## Si0.5Ge0.5(100)-(2×1) fully H-terminated on the dimers, with 4.9 F per nm² on former H sites, recoil ejection of Ge from the surface, kick along the outward normal to the Ge atom, which has 2 Ge-Si and 1 Ge-Ge bonds to the surface and lies 2.62 Å below the highest atom, 1.22 nm² cell at 0 K
r2SCAN meta-GGA results
mean length of its Ge-Si bonds to the surface (before the kick): 2.47 Å
length of its Ge-Ge bond to the surface (before the kick): 2.51 Å